DFT results

Crystal & Case & Method & Remark & ⟨d(C–Hf)⟩ for bonds to the surface [angstrom] & ⟨d(O–Hf)⟩ for bonds to the surface [angstrom] & Mean Bader charge of the largest adsorbed fragment of a molecule [e] & Inhibitor-induced change in the dipole moment of the cell, relative to the uninhibited surface, positive if its positive end points away from the surface [e Å] \\
\hline
amorphous HfO2 with 6.7 OH per nm² & inhibitor layer of pivalic acid (bound by tBuCOOH + OH* → C5H9O2* + H2O), 1.19 nm² cell, 0.8 molecules per nm² & r2SCAN+rVV10 & one patch of a glass that a learned potential made & 2.63 & 2.26 & -0.74 & 0.32 \\